Computed values

Within rev-vdW-DF2, CF4 adsorbed on bare Ta(110) (coverage 0.81 per nm², intact) (remark: the same calculation in r2SCAN+rVV10 missed its lab check; the program warned about an electronic state) is found to have an adsorption energy (negative if bound) of -0.13 eV.
the gas-phase reaction HfCl3(NHEt) → HfCl3 + NHEt was studied in r²SCAN-D4//PBE0-D3(BJ) (remark: not checked against measurements), where its bond dissociation enthalpy at 298 K equals 405.3 kJ/mol.